DFT results

Formula & Space group & Method & Volume [Å³ per atom] \\
\hline
SrPd₂As₂ (strontium palladium arsenide) & I4/mmm & DFT (PBE) & 20 \\